DFT results

r²SCAN+rVV10 predicts that the reaction Ta(NMe2)5 → Ta(NMe2)4* + NMe2* (Ta(NMe2)5 = pentakis(dimethylamido)tantalum) on bare Co(0001) surface (0.84 nm² cell) (remark: crowded by its periodic images) has a d_TS(Ta–N) of the bond cleaved in the reaction of 2.61 Å and a TS imaginary frequency (lower bound) of 148 cm⁻¹.